First-principles data

harmonic transition-state theory on rev-vdW-DF2 gives Al(C2H5)F2(ads) → AlF2(ads) + C2H5(ads) on mixed-terminated (Al/Ir) IrAl(110) (remark: this method missed its lab check on barriers; the saddle has no imaginary mode on a rigid slab; an earlier saddle may be higher) a log10 k_fwd (s⁻¹) at 200 °C of 10.5, a log10 k_fwd (s⁻¹) at 300 °C of 10.8, a log10 k_fwd (s⁻¹) at 400 °C of 11.0, a log10 of the reverse rate constant in s⁻¹ at 300 °C, per site at unit coverages of 8.7 and a log10 of the reaction probability per incident gas molecule at 300 °C of 0.0.
PBEsol ΔSCF on r2SCAN+rVV10 geometries gives an O atom (bonded to H and C, and to Zr of the surface; donating an H bond to O) of intact adsorbed EtOH on bare monoclinic ZrO2(-111) (coverage 0.75 per nm²) (remark: its lab check passed, but had no case like this) an O 1s core-level binding energy (CLBE, from the surface's pre-adsorption vacuum level, aligned to one measured peak) of 537.75 eV and an O 1s binding energy shift relative to the substrate peak of 2.41 eV.
B2GP-PLYP-D3(BJ)//ωB97X-D3(BJ) predicts that the gas-phase dissociative electron attachment e⁻ + ZnEt(nBu) → ZnEt + nBu⁻ (remark: not checked against measurements) has a thermochemical onset at 0 K of 2.92 eV.
r2SCAN predicts that migration of the H interstitial in cubic Cu (copper) (Fm-3m, no. 225) (path: the lowest for long-range travel) has a migration barrier E_m of 0.36 eV.